Calculated properties

compound	space group	case	method	result
PdNi2CoZr2Ge3	Amm2	-	r²SCAN	density of states within about 0.4 eV of the Fermi level 0.621 states/eV per atom
In2V4CN	P-3m1	P_N center, 1 in 4	HSE06	density of states within about 0.4 eV of the Fermi level 0.500 states/eV per atom
GaIn2SbP2	C2/m	-	HSE06	density of states within about 0.4 eV of the Fermi level 0.308 states/eV per atom; energy of mixing from In2GaSb3 and In2GaP3 in the C2/m structure 4.698 meV/atom
Al3Ta5	Cmmm	W_Ta center (site 1 of 3), 1 in 20	PBEsol	density of states within about 0.4 eV of the Fermi level 0.574 states/eV per atom